formula & case & theory & remark & In 1s XPS binding energy shift (initial-state approximation) referenced to the mean of all In sites in the defect-free film [eV] & In 1s binding energy shift in the initial-state approximation, relative to the same atom without the defect [eV] \\
\hline
a-InGaZnO$_{4}$ at a low density of 5.53 g/cm³ & In atom (bonded to 6 O; 2.81 Å from the defect) at interstitial H (charge +1; as a hydroxyl; nearest metals Zn at 2.5 Å, Zn at 2.5 Å, In at 2.8 Å, Zn at 3.4 Å and In at 3.5 Å) & r2SCAN & not checked against measurements; a learned potential made the glass; without the cell's charged background, about 0.2 eV higher per unit of positive charge; with the core hole its sign may differ & -0.34 & 0.35 \\